Calculated properties

Compound  System  Method  Remark  Result
a free-standing (101) film of 8 cation layers cut from polar orthorhombic (Pca21) ZrO2  polar axis c, with 3 × (O replaced by NH) on each face per 37 Å² cell  r2SCAN+rVV10  not checked against measurements; it may have no barrier to the lower form; only metastable  interlayer spacing between cation layers 1 and 2 (numbered from the positively polarized surface) 1.526 Å; interlayer spacing between cation layers 2 and 3 (numbered from the positively polarized surface) 1.909 Å; interlayer spacing between cation layers 3 and 4 (numbered from the positively polarized surface) 1.901 Å; interlayer spacing between cation layers 4 and 5 (numbered from the positively polarized surface) 1.836 Å; interlayer spacing between cation layers 5 and 6 (numbered from the positively polarized surface) 1.858 Å; interlayer spacing between cation layers 6 and 7 (numbered from the positively polarized surface) 1.936 Å
isolated slab of 8 cation layers cleaved from bulk α-Al2O3 (corundum, R-3c) along the (01-12) plane  indexed with a = 4.8 Å, b = 4.8 Å, c = 13.0 Å, 1 × (O → 2 Cl) per 24 Å² surface cell on each side  r2SCAN+rVV10  not checked against measurements  mean interplanar spacing of cation planes 1 and 2 over both film surfaces, indexed from each surface inwards 1.878 Å; mean interplanar spacing of cation planes 2 and 3 over both film surfaces, indexed from each surface inwards 2.027 Å; mean interplanar spacing of cation planes 3 and 4 over both film surfaces, indexed from each surface inwards 1.422 Å; mean interplanar spacing of cation planes 4 and 5 over both film surfaces, indexed from each surface inwards 2.052 Å
M-phase (P21/c) HfO2 (011) film with 8 layers of metal ions and vacuum on both sides  3 O_ads (peroxide)/37 Å² on each face  r2SCAN+rVV10  not checked against measurements  mean interplanar spacing of cation planes 1 and 2 over both film surfaces, indexed from each surface inwards 1.429 Å; mean interplanar spacing of cation planes 2 and 3 over both film surfaces, indexed from each surface inwards 2.147 Å; mean interplanar spacing of cation planes 3 and 4 over both film surfaces, indexed from each surface inwards 1.526 Å; mean interplanar spacing of cation planes 4 and 5 over both film surfaces, indexed from each surface inwards 2.139 Å
a free-standing (100) film of 6 cation layers cut from rutile (P42/mnm) SnO2  2×1 cell, with 3 HF taken up on each face per 30 Å² cell  r2SCAN+rVV10  not checked against measurements  mean interplanar spacing of cation planes 1 and 2 over both film surfaces, indexed from each surface inwards 2.363 Å; mean interplanar spacing of cation planes 2 and 3 over both film surfaces, indexed from each surface inwards 2.371 Å; mean interplanar spacing of cation planes 3 and 4 over both film surfaces, indexed from each surface inwards 2.371 Å